Calculated properties

| Crystal | Space group | System | Functional | Remark | Work function [eV] |
|---|---|---|---|---|---|
| intermetallic Zr2TiAu(110) slab | P4/mmm, No. 123 | slab thickness = 8.8 Å | r²SCAN | - | 3.92 |
| LaRuSi2 (lanthanum ruthenium silicide) | P2_1/m, No. 11 | (010)-oriented surface, slab thickness = 8.2 Å | PBEsol | - | 3.75 |
| HfWSi | - | (100) film, about 10 Å thick | MGGAC | - | 3.46 |
| BaIr4Ge6 (barium iridium germanide) | I-42m, No. 121 | (001)-oriented surface, slab thickness = 4.5 Å | HSE12 | - | 4.86 |
| intermetallic BaSrIn | - | (110)-cut slab, roughly 14 Å in thickness, outermost Ba sites occupied by Na | HISS | - | 2.74 |
| Rh3Cu | I4/mmm | (100) surface, 9.3 Å film | HSE06 | - | 4.99 |
| TiSe2 | - | As substituting for Se in a sheet, 1 in 24 | r²SCAN | - | 5.76 |
| Zr2C (zirconium carbide) | R-3m, No. 166 | (11-20)-oriented surface, slab thickness = 6.6 Å | MS0 | - | 3.02 |
| Ca4Mg | I4/m | (110) surface, 13.6 Å film | HSE06 | - | 2.84 |
| intermetallic MnCo2Al(110) slab | Fm-3m, No. 225 | slab thickness = 4.0 Å | PBEsol | - | 4.77 |
| Sc2AlN3 (scandium aluminum nitride) | P2_1/m, No. 11 | (100)-oriented surface, slab thickness = 5.3 Å | r2SCAN+D3(BJ) | - | 3.30 |
| Hf2NbCN2(110) slab | I4mm, No. 107 | slab thickness = 6.7 Å | rMS-RPBEl | - | 2.48 |
| intermetallic Ru4IrNiAl4(110) slab | P4mm, No. 99 | slab thickness = 4.1 Å | PBEsol | - | 4.86 |
| intermetallic RhNiCuZn(110) slab | F-43m, No. 216 | slab thickness = 10.2 Å | r2SCAN+rVV10 | doubtful: the cells may be in different spin or electronic states, so their differences needn't come from the stated change | 5.00 |
| intermetallic KAg2(10-10) slab | P6_3/mmc, No. 194 | slab thickness = 9.9 Å | r²SCAN | - | 2.25 |
| Zr2AuC | Cmcm | (001) surface, 7.0 Å film | HSE06 | - | 3.84 |
| VMo4Si3 (vanadium molybdenum silicide) | I4/mcm, No. 140 | (101)-oriented surface, slab thickness = 4.3 Å | PBEsol | - | 4.51 |
| intermetallic TaNbMoMn(110) slab | F-43m, No. 216 | slab thickness = 4.4 Å | PBEsol | - | 4.45 |
| PtV2Te6 (platinum vanadium telluride) | C2/m, No. 12 | free-standing 2D crystal, 1L | rVV10 | - | 4.95 |
| MgAlB4 (magnesium aluminum boride) | P6/mmm, No. 191 | (11-20)-oriented surface, slab thickness = 4.5 Å | PBEsol | - | 4.68 |
| ordered Ba0.5Sr0.5 | - | (001)-cut slab, roughly 10 Å in thickness, outermost Ba sites occupied by Cs | r²SCAN | - | 2.10 |
| Ti4SbN2S(11-20) slab | P-6m2, No. 187 | slab thickness = 7.9 Å | r²SCAN | - | 3.83 |
| intermetallic Ba4Mg3Ag(110) slab | P4/mmm, No. 123 | slab thickness = 11.9 Å | HISS | - | 2.42 |
| intermetallic FePtCu2(110) slab | P4mm, No. 99 | slab thickness = 9.5 Å | LDA | - | 5.17 |
| intermetallic Y2ScGa6(10-10) slab | P6/mmm, No. 191 | slab thickness = 12.7 Å | HSE06 | - | 4.16 |
| intermetallic Ca2Mg3La(101) slab | P4/mmm, No. 123 | slab thickness = 11.1 Å | MS-PBEl | - | 2.94 |
| WSi2C3(100) slab | I-4m2, No. 119 | slab thickness = 9.3 Å | LDA | - | 5.34 |
| intermetallic Hf2Pd2Au | - | (001)-cut slab, ≈10-Å-thick layer with the outermost Au substituted by Cu, indices in the ordered crystal's lattice basis | r²SCAN | - | 4.17 |
| ordered Zr0.75Ti0.25As(11-20) slab | P3m1, No. 156 | slab thickness = 3.7 Å | HSE06 | - | 4.55 |
| intermetallic MoPd7(100) slab | I4/mmm, No. 139 | slab thickness = 9.7 Å | vdW-DF3-opt2 | - | 5.20 |
| intermetallic LiScPdSn(110) slab | F-43m, No. 216 | slab thickness = 9.1 Å | PBEsol | - | 3.02 |
| intermetallic ScHfIrCu(110) slab | F-43m, No. 216 | slab thickness = 9.1 Å | HSE06 | - | 3.85 |